crystal, case, functional, remark, energy of the heaped or upright form less the flat-lying form [eV]
cluster of 2 Au atoms on the clean Ta termination of θ-TaN(0001), not reacted with the substrate, RPBE, "the same calculation in r2SCAN+rVV10 missed its lab check; the heaped form may be barely stable, or a saddle", 1.93
4-atom Ru cluster on the Mo(110) surface, not reacted with the substrate, RPBE, the same calculation in r2SCAN+rVV10 missed its lab check, 2.58
a 3-atom Pt cluster on bare monoclinic HfO2(-111), unreacted with the surface, rev-vdW-DF2, the same calculation in r2SCAN+rVV10 missed its lab check, -0.43
Mn_4 cluster on 1L-WSe2, not reacted with the substrate, rev-vdW-DF2, the same calculation in r2SCAN+rVV10 missed its lab check, -0.44
3-atom Ag cluster on the Ir(111) surface, not reacted with the substrate, RPBE, the same calculation in r2SCAN+rVV10 missed its lab check, 0.71
5-atom Mo cluster on the Ti(0001) surface, not reacted with the substrate, PBEsol, the same calculation in r2SCAN+rVV10 missed its lab check; the program warned about an electronic state; the slab's magnetism may be an artefact, 0.73
Pt_5 adsorbed on the (2×2) O(hcp)/Ru(0001) surface at 0.25 ML O coverage, not reacted with the substrate, r2SCAN+rVV10, "this method missed its lab check; a larger cell may hold a lower, longer shape; rests on an intact structure that is metastable against reacting with the surface; the slab's magnetism may be an artefact", 0.60
"supported Mn_5 cluster on bare TiN(111), Ti-terminated", not reacted with the substrate, RPBE, the same calculation in r2SCAN+rVV10 missed its lab check; the slab's magnetism may be an artefact, 0.88
3-atom Sn cluster on α-SiO2(101) (cristobalite) with a surface F density of 4.9 nm⁻², not reacted with the substrate, rev-vdW-DF2, the same calculation in r2SCAN+rVV10 missed its lab check, 0.03
Co_6 on graphene, not reacted with the substrate, rev-vdW-DF2, the same calculation in r2SCAN+rVV10 missed its lab check, -2.43
a 4-atom Sn cluster on Cu(111), unreacted with the surface, r2SCAN+rVV10, "this method missed its lab check; a larger cell may hold a lower, longer shape", 1.10
6-atom Ag cluster adsorbed on Si(111) whose top Si atoms each carry one CH3, not reacted with the substrate, HSE06+D3(BJ)//r2SCAN+rVV10, the same calculation in r2SCAN+rVV10 missed its lab check; may include a change of the surface itself, 0.14
a 6-atom Ti cluster on monolayer WS2, unreacted with the surface, PBEsol, the same calculation in r2SCAN+rVV10 missed its lab check; rests on an intact structure that is metastable against reacting with the surface, 0.24
"a 4-atom Mo cluster on fluorinated α-Al2O3(0001), with 15.3 bridging F per nm²", unreacted with the surface, rev-vdW-DF2, the same calculation in r2SCAN+rVV10 missed its lab check; the flat form isn't level, -0.37
Sb_6 cluster on 1L-MoS2, not reacted with the substrate, rev-vdW-DF2, the same calculation in r2SCAN+rVV10 missed its lab check; the flat form isn't level, -1.61
a 6-atom Ni cluster on bare β-Si3N4(0001), unreacted with the surface, r2SCAN+rVV10, "this method missed its lab check; the surface is metastable, as it has a lower form", 0.75